Calculated properties

Within r²SCAN-D4//ωB97X-D3(BJ), the gas-phase protolysis BH(CH3)2 + H2 → BH2CH3 + CH4 (remark: the same calculation in ωB97M-V missed its lab check on activation energies) is found to have a 298 K activation enthalpy for the singlet channel measured from the separated-reactant asymptote of 83.7 kJ mol⁻¹.
Ti on Si's site near the interface of SiO2 on Si0.75Ge0.25(001) strained to Si (1.3 Å into the amorphous SiO2 from interface 1, at a site bonded to 4 O) was studied in DFT-r2SCAN (remark: one site in one model; shallow levels aren't counted), where its charge state with the lowest formation energy at every Fermi level in the Si0.75Ge0.25 gap equals 0.00 e.
Within rev-vdW-DF2//r²SCAN+rVV10, the etch step *Ga + *OH + HF(g) + HF(g) → *Ga-F + HF(g) + H2O(g) (HF turning OH into H2O, with a second HF as the proton's relay) on hydroxylated β-Ga2O3(010) with 5.8 terminal and 5.8 bridging OH per nm² (1.37 nm² cell) (remark: not checked against measurements; a higher saddle may lie on the way; the saddle covers only a later part of the step; the saddle covers only part of the step) is found to have an Ea,rev (from adsorbed products) of 0.38 eV.
Within PBEsol on HSE06 geometries, a titanium–strontium defect pair (TiHf–SrHf) in HfZrO4 (hafnium zirconate) (Pc) (polar orthorhombic phase, Hf and Zr in alternate (001) planes, charge -1, spin 1/2, about C1 symmetry, nucleus: O with 1 O at 2.07 Å, 2 Zr at 2.15 to 2.40 Å and 2 Hf at 2.16 to 2.27 Å, 2.07 Å from the atom with the most spin) (remark: this charge is never the stable one) is found to have a Fermi contact hyperfine coupling a_iso of ¹⁷O of -55.8 MHz, an axial component of the ¹⁷O hyperfine tensor, (A∥ − A_iso)/2 of -56.1 MHz, a ¹⁷O CQ of -5.21 MHz and a net unpaired spin inside the atomic Voronoi polyhedron of 0.352 electrons.
Within PBEsol on HSE06+D3(BJ) geometries, an O dangling bond (backed by one Hf) (charge +1; 2.5 Å into the amorphous HfO2 from the interface; nearest its centre are O at 0.0 Å, O at 1.4 Å and Hf at 2.0 Å) in a stack of a-HfO2/ML-WS2 (remark: atoms' shifts narrowly missed their lab check; one small model of the interface; atoms move off their sites) is found to have an initial-state contribution to the defect-induced O 1s binding-energy shift of an atom 0.0 Å from the defect's center of 2.01 eV, an initial-state contribution to the defect-induced O 1s binding-energy shift of an atom 1.4 Å from the defect's center of 2.81 eV, an initial-state contribution to the defect-induced Hf 4f binding-energy shift of an atom 2.0 Å from the defect's center of 0.22 eV, an initial-state O 1s BE shift due to the defect for the atom with the lower of 2 distinct values 2.6 Å from its center of -0.14 eV, a defect-induced ΔEB(O 1s) (initial state, one atom 2.6 Å from the defect center, higher of 2 distinct values there) of 0.27 eV and an initial-state contribution to the defect-induced O 1s binding-energy shift of an atom 2.7 Å from the defect's center of 0.28 eV.
A surface Pd atom (bonded to 9 Pd, and to C and Mo of the adsorbate; level with the adsorbate-free surface's top heavy atom; one of 2 alike) beside reacted Mo(CO)6 (split into C5MoO5 (on Pd) and CO (on Pd)) on bare Pd(111) (coverage 0.95 per nm²) was studied in PBEsol ΔSCF on r²SCAN+rVV10 geometries (remark: its lab check passed, but had no case like this; other products may be lower), where its Pd 3d5/2 BE (vs. EF, one-point calibration to experiment) equals 335.55 eV and its palladium 3d5/2 core-electron binding energy shift (ΔCEBE) from the same level in the substrate equals 0.46 eV.
A carbon substitutional on lanthanum (CLa) in hexagonal lanthanum sesquioxide (net spin 3 μB at charge +4 and 2 μB at charge +3, in a metastable form at charge +3) was studied in DD-r²SCAN (remark: it has rearranged away from the named sites; the same atoms are lower as another defect; the spin is unsure; such values missed their lab check), where its ħΩ (charge +4, +4/+3 configuration coordinate) equals 22 meV, its relaxation energy in charge state +3, from the equilibrium geometry of charge state +4 equals 1.20 eV, its HR factor, q = +3, starting at the q = +4 geometry equals 42, its ħΩ (charge +3, +4/+3 configuration coordinate) equals 24 meV and its emission linewidth at 0 K for electron capture by the +4 charge state equals 0.47 eV.
Within PBE0-D3(BJ) on r²SCAN+rVV10 geometries, the reaction Al-O + HF → Al-F + H-O of one molecule with one Al-O bond in a-MgAl2O4 (at one 1.73 Å bond picked as typical, with the attacked Al bonded to 4 O, and the leaving O to 2 Al and 2 Mg at angles of 118°, 127° and 130° to the bond) (remark: a learned potential made the glass) is found to have a calculated Γ-point band gap of the cell before the molecule is introduced of 5.84 eV.
Within detailed balance with unit sticking on optB88-vdW//rev-vdW-DF2, CoI2 on Co/Si-terminated CoSi2(110) (remark: the same calculation in rev-vdW-DF2 missed its lab check on binding energies) is found to have a log10 of the desorption rate constant in s⁻¹ at 200 °C of -22.5, a log10 of the desorption rate constant in s⁻¹ at 300 °C of -15.6 and a log10 of the desorption rate constant in s⁻¹ at 400 °C of -10.7.
HfNI3(ads) → HfNI2(ads) + I(ads) on HfN(100) with mixed Hf/N termination was studied in rev-vdW-DF2 (remark: this method puts whole depositions too far uphill), where its surface reaction energy ΔE, each adsorbate in its own cell equals 0.21 eV.
Ga substituting for Hf near the a-HfO2/a-InGaZnO4 interface (2.0 Å into the amorphous HfO2 from interface 2, at a site bonded to 6 O) was studied in HISS (remark: one site in one model; involves a charge at which the stack's own anions bond to each other; not converged with the cell's size; the same calculation in HSE06 missed its lab check), where its effective U for charge state 0 equals -1.41 eV.
An F atom (bonded to C, and to Hf of the surface) of intact adsorbed hexafluoroacetylacetone (enol) on fluorinated monoclinic HfO2(001), with 7.6 bridging F per nm² (coverage 0.95 per nm²) was studied in PBEsol ΔSCF on r²SCAN+rVV10 geometries (remark: not checked against measurements; one of several forms of this termination; the surface is metastable, as it has a lower form; at best metastable, as a reacted form is lower), where its F 1s binding energy shift with respect to F bonded to C in Hhfac vapor, average of 3 like atoms equals -0.56 eV.
The reaction Co* + 2 Cl* + H2(g) → CoHCl(g) + HCl(g) at the added Co atom (originally bonded to 4 Cl) on (10-14) CoCl2 with one additional CoCl2 unit (1.49 nm² cell) was studied in r²SCAN+rVV10 (remark: this method missed its lab check on which materials etch; a structure isn't fully relaxed), where its energy change of the overall reaction per etched atom equals 3.13 eV.
a near-interface oxygen interstitial in a-Al2O3/bixbyite-In2O3(001) (0.0 Å into the amorphous Al2O3 from interface 2, bonded to 2 Al + 1 O at charge +2, bonded to 4 In at charge -2) was studied in DFT-HSE06 (remark: one site in one model), where its net spin polarization N↑ − N↓ in charge state +1 equals 1 μ_B, its shortest bond length of the O atom, to O, charge state +1 equals 1.473 Å, its IAO charge of the O atom, charge state +1 equals -0.44 e and its largest atomic Hirshfeld spin population, on O, charge state +1 equals 0.69 μ_B.
An ordered monolayer of the sulfonic acid C18H38O3S (R-SO3H → RSO3* + H*, R = octadecyl, H* on a surface anion) on bare tetragonal SrTiO3(001), TiO2-ended was studied in rev-vdW-DF2 (remark: not checked against measurements; a small difference, which magnifies errors), where its differential reaction energy per molecule from 2.20 to 3.30 molecules/nm² (negative = favorable) equals -4.6 eV and its differential reaction energy per molecule from 3.30 to 4.95 molecules/nm² (negative = favorable) equals -2.2 eV.
gaseous Al(OMe)2 (name: dimethoxoaluminium) was studied in binary-encounter-Bethe (BEB) theory on G0W0 levels//ωB97X-D3(BJ) (remark: this method missed its lab check), where its maximum total EI cross section equals 12.7 Å².
a Ga vacancy with added H near the interface of Al2O3 on As-terminated In0.5Ga0.5As(001) (5.4 Å into the In0.5Ga0.5As from interface 1, the upper As-terminated (001) face of In0.5Ga0.5As against Al2O3) was studied in DFT-HSE06 (remark: one site in one model), where its net spin polarization N↑ − N↓ in charge state +2 equals 0.00 μ_B, its nearest-neighbor distance of the H atom, to As, charge state +2 equals 1.529 Å and its IAO charge of the H atom, charge state +2 equals 0.02 e.
Within DFT-HSE06, a Ge atom (bonded to 3 Si at 2.38 to 2.48 Å; 2.2 Å from the defect's centre; 3.2 Å into the Si0.75Ge0.25 from the Si0.75Ge0.25/SiO2 interface at the channel's upper face) at a Si vacancy (charge -1; spin moment 1 μB; 1.7 Å into the Si0.75Ge0.25 from the Si0.75Ge0.25/SiO2 interface at the channel's upper face) in a stack of HfO2/SiO2 on Si0.75Ge0.25(001) strained to Si (remark: one small model of the interface; the alloy is an ordered stand-in; atoms move off their sites) is found to have an IAO atomic charge of germanium in the electronic ground state of -0.26 e.
Within HSE06 on r²SCAN geometries, an O atom (bonded to 1 In, 1 Ga and 1 Zn; to 1 In and 2 Ga without the defect; 3.28 Å from the defect) at interstitial H (charge -1; as a hydroxyl; nearest metals Ga at 2.4 Å, Ga at 2.7 Å, Ga at 2.7 Å, Zn at 2.7 Å and Zn at 2.7 Å) in amorphous In-Ga-Zn-O (In:Ga:Zn = 1:3:2) (remark: such values missed their lab check; a learned potential made the glass; metals trap two of the electrons, and in HSE06 such forms are almost never as stable as charge +1; includes a lasting rearrangement of the glass) is found to have a ¹⁷O NMR quadrupolar coupling parameter C_Q of 4.17 MHz.
Within HSE06 on r²SCAN geometries, an O atom (bonded to 1 In and 3 Zn at 1.90 to 2.16 Å) in indium zinc oxide (amorphous, 1 In per 1 Zn) (defect-free, quenched sample 6) (remark: such values missed their lab check; a learned potential made the glass) is found to have a ¹⁷O NMR quadrupolar coupling parameter C_Q of 3.25 MHz.
the first intermediate in the aqueous cleavage of the Si-Si bond of SiHF2-SiH3 (a cluster model of silicon) by F⁻ with NH4⁺ (3 further explicit waters, etchant at 1 mol/L, its parts already together, associative path; at this point: adduct) was studied in B3LYP-D4/C-PCM, where its Si(central)–Si(leaving) bond length equals 2.380 Å, its new Si–O bond length equals 2.113 Å and its angle between the newly formed bond and the leaving-group bond equals 88 degrees.
Within B3LYP-D4/C-PCM, the second transition state in the aqueous cleavage of the Si-O bond of Si(OSiH3)2(OH)-OH (a cluster model of SiO2) by HF2⁻ with NH4⁺ (3 further explicit waters, etchant at 1 mol/L, its parts already together, associative path; at this point: H transfer) is found to have a r(Si–O_leaving) of 1.675 Å and a magnitude of the imaginary frequency ν‡ of 564 cm^-1.
Within HSE06 on r²SCAN geometries, a Zn atom (bonded to 4 O at 1.90 to 2.05 Å) in indium zinc oxide (amorphous, 1 In per 2 Zn) (defect-free, quenched sample 5) (remark: such values missed their lab check; a learned potential made the glass) is found to have a ⁶⁷Zn quadrupole coupling C_Q (eQV_zz/h) of 26.5 MHz.
Within DD-PBE0 on r²SCAN+rVV10 geometries, TiO2:Sb (anatase, 4 Sb in place of Ti plus 1 vacant Ti site per 12 f.u.) (lowest arrangement found, stress-free, space group P1) (remark: not checked against measurements) is found to have a calculated band gap Eg of 4.55 eV.